compound & symmetry & case & expt. & method & workfunction [eV] \\
\hline
Y3N2S & P-3m1 & (01-13) face & - & r2SCAN meta-GGA & 2.50 \\
WFe2Zn & Fm-3m & (331) face & - & r2SCAN meta-GGA & 4.54 \\
InN & Pbam & (110) face & - & r2SCAN meta-GGA & 4.78 \\
TbFe6Ge4 & R-3m & (11-20) face & - & r2SCAN meta-GGA & 3.93 \\
ZrOsSb & F-43m & (110) surface & - & r2SCAN meta-GGA & 3.88 \\
RhSn & P-62m & (20-21) face & - & DFT (PBEsol) & 4.61 \\
Cu6Zn6Al & I4/mmm & (001) face & - & r2SCAN meta-GGA & 3.88 \\
MgAl3Si6 & Pmma & (001) face & - & r2SCAN meta-GGA & 4.08 \\
ScHf4N4 & I4/m & (310) face & - & r2SCAN meta-GGA & 2.78 \\
CrB-type TaB & - & (131) face & TaB (Cmcm): work function = 2.89 eV & r2SCAN meta-GGA & 3.72 \\
MoRuGe & F-43m & (210) face & - & r2SCAN meta-GGA & 4.38 \\
TlSb & Fm-3m & (210) face & - & r2SCAN meta-GGA & 4.30 \\
YMgB4 & Cmmm & (201) face & - & r2SCAN meta-GGA & 3.60 \\
HfBeGa2 & P4/mmm & (212) face & - & r2SCAN meta-GGA & 4.29 \\
MoAl2 & P6222 & (10-10) face & - & r2SCAN meta-GGA & 4.01 \\
Pt2Ga3 & P-3m1 & (11-20) surface & - & r2SCAN meta-GGA & 4.87 \\
Li2NiPt3 & P-62m & (10-10) surface & - & r2SCAN meta-GGA & 3.76 \\
Ni3Si2 & P21/m & (012) face, no spin & - & r2SCAN meta-GGA & 4.91 \\
Ba6SrBi3F8 & P4/mmm & (102) face & - & DFT (PBEsol) & 2.33 \\
Ca3Pd & Pnma & (011) face & - & r2SCAN meta-GGA & 2.57 \\
Ir4Si3As & Cmc21 & (110) face & - & r2SCAN meta-GGA & 5.03 \\
TiWRe2 & Fm-3m & (110) face & - & r2SCAN meta-GGA & 4.84 \\
Cr4AlB4 & Immm & (010) face, no spin & - & DFT (PBEsol) & 4.08 \\
YZrRh & Pnma & (010) face & - & DFT (PBEsol) & 3.54 \\
Li2Ge3B12 & P42/mmc & (111) face & - & r2SCAN meta-GGA & 3.91 \\
HfZrCu & C2/m & (101) face & - & r2SCAN meta-GGA & 4.00 \\
Dy2RhAg & Fm-3m & (111) face & - & r2SCAN meta-GGA & 3.12 \\
Fe2CoPt & P4/mmm & (101) face & - & r2SCAN meta-GGA & 4.55 \\
SrCaNi2H6 & Fm-3m & (221) surface, no spin & - & r2SCAN meta-GGA & 2.44 \\
NiPd3Si4 & P21/m & (10-2) face, no spin & - & r2SCAN meta-GGA & 4.75 \\
CaPdSi3 & I4mm & (100) surface & - & DFT (PBEsol) & 4.02 \\
L10 NiCu & - & (101) face & - & r2SCAN meta-GGA & 4.93 \\